CsErS2 [R-3m], (10-14) surface; r2SCAN (remark: 4f levels left out); ionization energy 4.41 eV
(110)-oriented InSn2I5 surface [Cmcm, orthorhombic]; r2SCAN; ionization energy 5.70 eV
(101)-oriented ZrMo2O8 surface [P4/nnc, tetragonal]; r2SCAN; ionization energy 8.98 eV
(100)-oriented GaCrO3 surface [C2/m, monoclinic]; r2SCAN; ionization energy 5.37 eV